Computed values

Compound; Symmetry; System; Theory; Result
YCo3B2; P6/mmm; +1% biaxial strain in the (0001) plane; PBE; "density of states within about 0.2 eV of the Fermi level 0.554 states/eV per atom; energy relative to the unstrained cell 2.255 meV/atom; mean in-plane stress, positive in tension 3.149 GPa"
BiSbTe₃; -; free-standing 2D crystal, biaxial strain ε_∥ = +0.5%; PBE; calculated band gap 0.78 eV
Zr3CN2; C2/m; C2/m order with 44% unlike pairs; PBEsol; energy of formation -1.66 eV per atom
hafnium molybdenum nitride HfMo₅N₆; P6̄m2; -; PET-MAD-S 1.6 (machine-learned potential); "shear modulus (Hill average) 139.6 GPa; Young's modulus (Hill average) 359.1 GPa; elastic constant C11 460.3 GPa; elastic constant C12 198.3 GPa; elastic constant C13 172.9 GPa; elastic constant C33 512.9 GPa"